Calculated properties

trigonal MnPd2O6 (P-31m), neutral Pd vacancy, calculated in a cell of 27 atoms
functional: r2SCAN+rVV10
cell spin magnetic moment: 5 μ_B
largest local magnetic moment (spin contribution): 2.198 μ_B

hexagonal LaCo (P63/mmc), neutral La vacancy, calculated in a cell of 32 atoms
functional: r²SCAN
remark: doubtful
cell spin magnetic moment: 8.117 μ_B